First-principles data

formula  case  theory  remark  result
interstitial Hf in amorphous TaN  relaxed from the largest voids, site-averaged  r2SCAN  a learned potential made the glass  Bader charge of Hf at the saddle point of the lowest-barrier hop 1.92 e; volume of the Bader basin of Hf at the easiest hop's saddle 12.8 Å³; magnetic moment of Hf at the saddle point of the jump with the lowest migration barrier 0.0 μB; distance between Hf and the closest neighboring atom at the saddle point of the lowest-barrier jump 2.04 Å
reaction Mo(acac)3(g) + 3/2 Si2H6(g) → Mo(s) + 3 SiH3OC(CH3)(CHC(CH3)(O))(g)  acac: acetylacetonate  rev-vdW-DF2  this method missed its lab check, putting depositions too far uphill  reaction energy without zero-point or thermal corrections -0.27 eV; ΔG at 200 °C with each gas at 1 bar -0.69 eV; ΔG at 300 °C with each gas at 1 bar -0.79 eV; ΔG at 400 °C with each gas at 1 bar -0.88 eV